crystal	symmetry	case	functional	remark	⁴⁷Ti Fermi contact term a_iso [MHz]	dipolar hyperfine constant T for ⁴⁷Ti (A∥ = a_iso + 2T) [MHz]	quadrupole coupling constant eQV_zz/h for titanium-47 [MHz]	η_Q	net unpaired spin inside the atomic Voronoi polyhedron [electrons]	s-orbital spin population in the atom's PAW sphere [electrons]
rutile TiO2	P42/mnm	Al on Ti's site next to Ga on Ti's site, charge -1, spin 1/2, about C1 symmetry, nucleus: Ti with 6 O at 1.82 to 2.19 Å, 2.19 Å from the atom with the most spin	HSE	this charge is never the stable one	2.43	-0.14	-15.9	0.48	-0.017	-0.001